NbS2 in P63/mmc was studied in optB88-vdW (remark: doubtful: it includes the strain energy of another functional's geometry), where its E_f equals -1.30 eV per atom. In experiments on NbS2 (phase not stated), the formation enthalpy is -356 kJ/mol, or -1.23 eV/atom (298.15 K).
Within AM05, monoclinic intermetallic CaPdSn in P21/c (remark: doubtful: it includes the strain energy of another functional's geometry) is found to have an E_f of -0.72 eV per atom.
Within SCAN, monoclinic SnGeBi4Te8 in C2/m (remark: doubtful: it includes the strain energy of another functional's geometry) is found to have an E_f of -0.15 eV per atom.
tetragonal palladium bismuth telluride (Pd6BiTe2) in I4mm was studied in PBEsol, where its E_f equals -0.31 eV per atom.